Calculations on defect chalcopyrite mercury gallium selenide [I-4, no. 82] ((001) in-plane biaxial strain of -1%) with PBEsol yield an electron band mass of 0.10 m_0.

With PBE, we obtain for W3NbS8 [P-6m2] (remark: doubtful: it includes the strain energy of another functional's geometry) a formation enthalpy of -0.90 eV/atom.